Computed values

BaSe₄Sn₂Sr (P2/m), tin vacancy, site 1f at 0 0.5 0.5, in the growth that favours it most; r²SCAN+rVV10 with HSE06 band edges (remark: further charges may be stable; By its imaginary polar vibration the perfect crystal would distort at 0 K, and these numbers are for the undistorted form); defect formation energy at mid-gap: 0.02 eV
Ni$_7$Ca$_2$ (R$\bar{3}$m, #166), (0001) slab, terminated by a half layer of Ni over Ca; r²SCAN; isotropic part of the surface stress tensor (positive for tension): 2.7 N/m
double perovskite RuYSr$_2$O$_6$, (010) slab, terminated by O over O and Sr; r²SCAN; m$_{loc}$ of the uppermost Ru sites: 1.36 Bohr magnetons
AgAlTe2 (I-42d), Te on Al's site, in the growth that favours it most; r²SCAN+rVV10 with HSE06 band edges; defect formation energy at mid-gap: 1.47 eV